Simulation summary

## La₄Cu₄As₃P (#44), at 1.5 GPa
GGA-PBEsol results
density of states N(E) averaged over approximately EF ± 0.4 eV: 0.620 states/eV per atom

## TiAl2 (I41/amd), +2% biaxial strain in the (001) plane
r²SCAN results
density of states N(E) averaged over approximately EF ± 0.4 eV: 0.423 states/eV per atom
E_strain: 9.200 meV atom⁻¹
average in-plane stress (tensile positive): 4.569 GPa

## Sc₆TeSe₄ (#12)
r2SCAN+rVV10 results
density of states N(E) averaged over approximately EF ± 0.4 eV: 0.618 states/eV per atom

## FePbGe (Ima2)
GGA-PBEsol results
density of states N(E) averaged over approximately EF ± 0.4 eV: 0.683 states/eV per atom
spin polarization ratio near the Fermi energy: -27.93 %
maximum site-projected spin moment: 1.796 μB

## NbMo3SSe7 (Pm)
r2SCAN+rVV10 results
density of states N(E) averaged over approximately EF ± 0.4 eV: 0.291 states/eV per atom

## Mn₆Co₇ (#166), at 4 GPa
GGA-PBEsol results
remark: doubtful: the cells may be in different spin or electronic states, so their differences needn't come from the stated change
density of states N(E) averaged over approximately EF ± 0.4 eV: 1.469 states/eV per atom
spin polarization ratio near the Fermi energy: -15.77 %
maximum site-projected spin moment: 3.033 μB

## TaW₃Se₈ (#44), +1% [100] uniaxial strain
rev-vdW-DF2 results
density of states N(E) averaged over approximately EF ± 0.4 eV: 0.304 states/eV per atom
E_strain: 0.998 meV atom⁻¹
uniaxial stress (tension positive): 1.643 GPa

## W₃MoCu₂Ga₁₀ (#123)
r²SCAN results
density of states N(E) averaged over approximately EF ± 0.4 eV: 0.168 states/eV per atom

## CoSnNi6 (P4/mmm)
r²SCAN results
density of states N(E) averaged over approximately EF ± 0.4 eV: 0.917 states/eV per atom
spin polarization ratio near the Fermi energy: -57.22 %
maximum site-projected spin moment: 2.123 μB

## TiW2Mo4Al (R-3m), R-3m order with 50% unlike pairs
vdW-DF-cx results
density of states N(E) averaged over approximately EF ± 0.4 eV: 0.900 states/eV per atom

## SrCu₂O₃ (#59), -0.8% biaxial strain parallel to (010)
GGA-PBEsol results
density of states N(E) averaged over approximately EF ± 0.4 eV: 0.304 states/eV per atom
E_strain: 1.064 meV atom⁻¹
average in-plane stress (tensile positive): -1.379 GPa

## In₆AlN₃As₄ (#160)
HSE06 results
density of states N(E) averaged over approximately EF ± 0.4 eV: 0.258 states/eV per atom

## Ti3MoAl8 (Cm)
GGA-PBEsol results
density of states N(E) averaged over approximately EF ± 0.4 eV: 0.510 states/eV per atom

## Hf2TiNi4Ge4 (Immm), +1.6% uniaxial strain along [010]
r2SCAN+rVV10 results
density of states N(E) averaged over approximately EF ± 0.4 eV: 0.409 states/eV per atom
E_strain: 2.219 meV atom⁻¹
uniaxial stress (tension positive): 3.228 GPa

## Fe2Se3 (R-3), spins alternating (10-10) planes
r²SCAN results
density of states N(E) averaged over approximately EF ± 0.4 eV: 0.643 states/eV per atom
maximum site-projected spin moment: 2.750 μB

## CaEu₂Al₆Ge₆ (#162)
GGA-PBEsol results
density of states N(E) averaged over approximately EF ± 0.4 eV: 1.062 states/eV per atom
spin polarization ratio near the Fermi energy: 87.12 %
maximum site-projected spin moment: 6.511 μB

## CsUTiTe₅ (#51)
AM05 results
density of states N(E) averaged over approximately EF ± 0.4 eV: 0.996 states/eV per atom
spin polarization ratio near the Fermi energy: 60.87 %
maximum site-projected spin moment: 1.720 μB

## IrSn (#221)
GGA-PBEsol results
density of states N(E) averaged over approximately EF ± 0.4 eV: 0.874 states/eV per atom
energy relative to the Cmcm phase: 300.2 meV atom⁻¹

## ZrTaSn₂S₈ (#10)
rev-vdW-DF2 results
density of states N(E) averaged over approximately EF ± 0.4 eV: 0.230 states/eV per atom

## MnNbRh₂ (#123), at the lattice parameters of MnVRh₂
GGA-PBEsol results
density of states N(E) averaged over approximately EF ± 0.4 eV: 1.035 states/eV per atom
spin polarization ratio near the Fermi energy: 11.06 %
maximum site-projected spin moment: 2.752 μB

## Y₄Si₃ (#220), at 1.5 GPa
GGA-PBEsol results
density of states N(E) averaged over approximately EF ± 0.4 eV: 0.449 states/eV per atom

## FeNi9Zn2 (P4/mmm), -3% biaxial strain in the (001) plane, other dimensions held
r²SCAN results
density of states N(E) averaged over approximately EF ± 0.4 eV: 0.698 states/eV per atom
spin polarization ratio near the Fermi energy: -46.16 %
maximum site-projected spin moment: 2.994 μB

## SnPt3S4Se4 (P3m1), at 0.5 GPa
LDA results
density of states N(E) averaged over approximately EF ± 0.4 eV: 0.159 states/eV per atom

## Fe₄CoNi₁₅ (#123), at 12 GPa
vdW-DF2 results
density of states N(E) averaged over approximately EF ± 0.4 eV: 1.046 states/eV per atom
spin polarization ratio near the Fermi energy: -62.09 %
maximum site-projected spin moment: 2.709 μB